{"formula": "Na7O2At3", "sg": "I4/mmm, no. 139", "xc": "r²SCAN shifted to the HSE06 gap", "long-wavelength limit of the optical refractive index n_∞": 1.91, "high-frequency dielectric constant": 3.64, "index of refraction at 589 nm": 1.99, "static electronic birefringence": 0.002, "Δn(589 nm)": 0.002, "Abbe number": 13}